Simulation summary

ordered Mg₀.₅Zn₀.₅O in R3̄m / PBE (remark: doubtful: it includes the strain energy of another functional's geometry) / energy relative to the C2/m order: 3.016 meV/atom